Formula & Case & Functional & Remark & Log10 of the reaction probability per collision from the gas (300 °C, if the layer doesn't block it) \\
\hline
surface reaction HCOOH_ads → HCOO_ads + H_ads on Mo(321) with 10.8 × 10¹⁴ cm⁻² of preadsorbed F & surface cell area 1.11 nm² & harmonic transition-state theory on r2SCAN+rVV10//rev-vdW-DF2 & the same calculation in rev-vdW-DF2 missed its lab check on clean surfaces' barriers; any barrier to entering the layer is left out & -2.1 \\
CH$_3$OH* → CH$_3$O* + H* on EtCp-precovered Rh(111) (1.9 EtCp/nm²) & surface cell area 1.57 nm² & harmonic transition-state theory on r2SCAN+rVV10//rev-vdW-DF2 & the same calculation in rev-vdW-DF2 missed its lab check on clean surfaces' barriers; any barrier to entering the layer is left out; the slab's lower magnetic state isn't used & -2.7 \\
reaction Ni(dmap)2* → Ni(CH3N(CH3)CH2C(CH3)O)(dmap)* + H* on Ni/Si-terminated NiSi(111) precovered with 5.2 Cl per nm² & 1.54 nm² cell, dmap: 1-dimethylamino-2-propoxide & harmonic transition-state theory on RPBE//rev-vdW-DF2 & the layer rearranges into a higher form than its reference, and a lower one may exist; the search may have missed a lower arrangement of the layer; may be too fast, as any rise to the separated fragments isn't counted & -20.7 \\
elementary step TiF$_4$* → TiF$_3$* + F* on Al$_3$Ti(110) (Al termination) with C$_2$H$_5$ pre-adsorbed at 5.7 per nm² & surface cell area 1.4 nm² & harmonic transition-state theory on optB88-vdW//rev-vdW-DF2 & the same calculation in rev-vdW-DF2 missed its lab check on clean surfaces' barriers; the barrier may be too high, as the path starts above the reactants' lowest state; the saddle has no imaginary mode on a rigid slab; the layer rearranges into a higher form than its reference, and a lower one may exist; any barrier to entering the layer is left out; may be too fast, as any rise to the separated fragments isn't counted & -5.5 \\
SiH$_2$Cl$_2$* → SiH$_2$Cl* + Cl* step on Co/Si-terminated CoSi(100) carrying 0.6 preadsorbed 1,4-diisopropyl-1,4-diazabutadiene (iPr-dad) ligands per nm² & 1.56 nm² cell, iPr-dad: 1,4-diisopropyl-1,4-diazabutadiene & harmonic transition-state theory on r2SCAN+rVV10//rev-vdW-DF2 & the same calculation in rev-vdW-DF2 missed its lab check on clean surfaces' barriers; the barrier may be far too high, as the path may not begin at the reactant's lowest pose; the slab's lower magnetic state isn't used & 0.0 \\
the reaction Si2H6* → 2 SiH3* on Si-terminated tetragonal MoSi2(112) precovered with 6.5 Br per nm² & 1.24 nm² cell & harmonic transition-state theory on optB88-vdW//rev-vdW-DF2 & the same calculation in rev-vdW-DF2 missed its lab check on clean surfaces' barriers; the layer has a lower arrangement that the search missed; the surface itself rearranges; DFT didn't follow the whole path & -17.2 \\
reaction SiH3Cl* → SiH2Cl* + H* on Si-terminated MnP-type RhSi(011) (axes b < a < c) precovered with 4.4 PF3 per nm² & surface cell area 1.58 nm² & harmonic transition-state theory on rev-vdW-DF2 & this method missed its lab check on clean surfaces' barriers; any barrier to entering the layer is left out & -3.3 \\
elementary step HCOOH* → HCO* + OH* on the Ir(211) surface precovered by acetylacetonate (1.6 per nm²) & 1.82 nm² cell, acac: acetylacetonate & harmonic transition-state theory on RPBE//rev-vdW-DF2 & the layer has a lower arrangement that the search missed; counts from the reactant's rearranged layer; the top may be too high, as its layer is in a higher form than the reactant's; the search may have missed a lower arrangement of the layer; any barrier to entering the layer is left out & -9.8 \\